Compound & Symmetry & Functional & Elastic constant C13 [GPa] & Elastic constant C33 [GPa] & Elastic constant C44 [GPa] & Poisson's ratio (Hill average) & Vickers hardness (empirical estimate) [GPa] & Longitudinal speed of sound in a polycrystal [km/s] \\
\hline
Al1 Ga2 P3 & I-4m2 & r²SCAN & 62.79 & 140.3 & 70.36 & 0.241 & 8.383 & 6.795 \\